Simulation summary

r²SCAN predicts that the L12 Pd3Ti(100) surface (terminated by a half layer of Pd, with TiPd beneath) has a workfunction of 4.41 eV. r2SCAN with HSE06 band edges predicts that the Tb_Hg defect in rhombohedral Cd2HgO3 in R-3m, No. 166 (equilibrated with the crystal's decomposition phases) (remark: further charges may be stable) has a formation energy (charge +1, Fermi level at VBM) of 2.98 eV and a formation energy (charge 0, Fermi level at VBM) of 4.28 eV.